We ran DFT-PBEsol on Ca3PdNi(0 1 0) (P2_1/m) (8.3 Å thin film) and found that its N(E) within ~0.2 eV of EF is 0.722 states/eV per atom.
When a nanosheet of NbNi2Te2Se (P2_1/m) (thickness 1 layer) is calculated with r²SCAN+D3(BJ), the N(E) within ~0.2 eV of EF is 0.413 states/eV per atom.
We ran DFT-HSE06 on Nb substituting for Ti (Nb_{Ti}) in ZrTiB4 (P6/mmm) (x_Nb = 25%) and found that its N(E) within ~0.4 eV of EF is 0.136 states/eV per atom.
When the (100) surface of BaIr2As2 (I4/mmm) (4.0 Å film) is calculated with DFT-HSE06, the work function is 4.51 eV.
We ran DFT-HSE06 on a neutral Zr vacancy (V_{Zr}) in HZO (I4_1/amd) (24-atom supercell) and found that its calculated largest spacing between adjacent energy levels near the Fermi level is 3.296 eV, its net μ_spin per cell is 4 μ_B and its maximum site-projected spin moment is 0.503 μ_B.
We ran optB88-vdW on a neutral interstitial N atom (N_{i}) in HfTa5C5 (C2/m) (33-atom supercell) and found that its N(E) within ~0.4 eV of EF is 0.310 states/eV per atom.
When Bi substituting for V in ZnV2O4 (I41/amd) (1 in 8) is calculated with DFT (LDA), the N(E) within ~0.4 eV of EF is 0.570 states/eV per atom, the net μ_spin per cell is 0.099 μ_B and the maximum site-projected spin moment is 1.653 μ_B.
When GeSi2 (Amm2) is calculated with LAK, the calculated largest spacing between adjacent energy levels near the Fermi level is 0.856 eV and the calculated ε(lowest unoccupied) − ε(highest occupied) is 0.856 eV.
When the (110) surface of Pt4Cu (I4/m) (12.9 Å film) is calculated with DFT-PBEsol, the surface energy is 2.50 J m-2.
When YSc2N3(0 0 1) (P4/nmm) (13.8 Å thin film) is calculated with DFT-HSE06, the calculated minimum direct band gap is 1.058 eV.
When Ti2NbCN2(1 1 0) (I4mm) (10.7 Å thin film) is calculated with TASK, the work function is 2.44 eV.
When CsNa2Bi (P-3m1) is calculated with PET-OMAD-S (machine-learned potential), the single-crystal elastic constant C44 is 6.93 GPa, the Voigt-Reuss-Hill Poisson ratio ν_VRH is 0.233, the longitudinal wave velocity of the polycrystalline aggregate is 2.266 km/s, the isotropic aggregate VS is 1.337 km/s and the elastic Debye temperature θD is 131.0 K.
When a nanosheet of YClBr2 (C2/m) (2-layer stack) is calculated with rVV10, the energy of cleavage is 0.20 J m-2.
We ran vdW-DF-C09 on Rh7Ni2(10-10) (P-31m) (7.9 Å thin film) and found that its calculated bandgap energy is 0.00 eV.
We ran DFT-r2SCAN on InNiO3(0 0 1) (Pnma) (10.2 Å thin film) and found that its surface energy is 1.51 J m-2.
We ran r²SCAN+D3(BJ) on As substituting for Ge (As_{Ge}) in orthorhombic copper germanate (Pmma) (1/8 substitution) (remark: not the ground state) and found that its net μ_spin per cell is 7 μ_B and its maximum site-projected spin moment is 0.681 μ_B.
When Ta3Mo5(1 0 0) (I4mm) (6.7 Å thin film) is calculated with DFT-r2SCAN, the N(E) within ~0.2 eV of EF is 0.949 states/eV per atom.
We ran DFT (LDA) on the (110) surface of InSb-IV (Cmcm) (8.7 Å film) (remark: doubtful: the cells may differ in a second way, such as a distortion that only some of them made, so their differences needn't come from the stated change) and found that its N(E) within ~0.2 eV of EF is 0.385 states/eV per atom.
When Co2PtNi2Al3 (Cmmm) is calculated with DFT-HSE06, the N(E) within ~0.4 eV of EF is 0.379 states/eV per atom.
We ran DFT-HSE06 on Hf3PtAl3Ge2(10-10) (P-62m) (5.9 Å thin film) and found that its calculated bandgap energy is 0.00 eV.
We ran TM on Y2PdSe(11-20) (R-3m) (3.9 Å thin film) and found that its N(E) within ~0.2 eV of EF is 0.584 states/eV per atom.
We ran DFT-PBEsol on Sc2InSi2 (P4/mbm) and found that its single-crystal elastic constant C33 is 161.1 GPa, its single-crystal elastic constant C44 is 82.87 GPa, its highest zone-center phonon frequency of the computed cell is 435.9 cm-1, its Voigt-Reuss-Hill Poisson ratio ν_VRH is 0.231, its longitudinal wave velocity of the polycrystalline aggregate is 6.162 km/s and its isotropic aggregate VS is 3.647 km/s.
When Mg substituting for Ca in SrCa2As2 (P-3m1) (1 in 12) is calculated with r²SCAN+D3(BJ)-ATM, the substitutional energy is 0.83 eV.
We ran DFT-r2SCAN on C substituting for Co (C_{Co}) (site 4 of 4) in FeCo11 (C2) (1/33 substitution) and found that its a is 7.435 angstrom, its unit-cell parameter b is 4.292 angstrom, its cell length c is 8.500 angstrom, its average bond length at the dopant site (12 nearest neighbors) is 2.563 angstrom and its volume change per atom is 0.978 %.
When Cr substituting for Zr (Cr_{Zr}) in Zr3O (P6_322) (1/18 substitution) is calculated with DFT-r2SCAN, the substitutional energy is 1.65 eV.
We ran DFT-PBEsol on a neutral N antisite on the Zn site (N_{Zn}) in Mn6ZnGeN2 (P4/mmm) (40-atom supercell) and found that its N(E) within ~0.4 eV of EF is 0.797 states/eV per atom, its near-EF spin polarization is -15.43 %, its net μ_spin per cell is 27.67 μ_B and its maximum site-projected spin moment is 1.528 μ_B.
When PbCdSnTe3 (Imm2) is calculated with PET-OMat-S (machine-learned potential), the ΔHf is -0.33 eV per atom.
We ran r²SCAN+D3(BJ) on a neutral O interstitial in GeO2 (Pna21) (24-atom cell) and found that its calculated largest spacing between adjacent energy levels near the Fermi level is 3.370 eV and its calculated ε(lowest unoccupied) − ε(highest occupied) is 3.370 eV. In the lab, undoped GeO2 (rutile, P42/mnm) shows a band gap of 4.68 eV.
We ran DFT-PBEsol on Yb substituting for Sc (Yb_{Sc}) in Sc2IrO6 (P4_2/mnm) (1/8 substitution) and found that its substitutional energy is 1.30 eV.
When Rb2LiIrH6(11-20) (P-3m1) (11.8 Å thin film) is calculated with HSEsol+SOC, the calculated minimum direct band gap is 3.139 eV.
When MgAg2TeSe4(1 1 0) (Imma) (11.1 Å thin film) is calculated with BLYP, the work function is 4.57 eV.
We ran PET-OMat-S (machine-learned potential) on MgScIr2Ga2 (P-3m1) (remark: without LO-TO splitting) and found that its maximum zone-center phonon frequency (no LO-TO splitting) is 353 cm-1.